compound & symmetry & functional & remark & energy of mixing from CaGa2Sn and CaGa2Ge in the P4/mmm structure [meV/atom] \\
\hline
Ca4Ga8Sn3Ge & I4/mmm & AM05 & doubtful: it includes the strain energy of another functional's geometry & 5.601 \\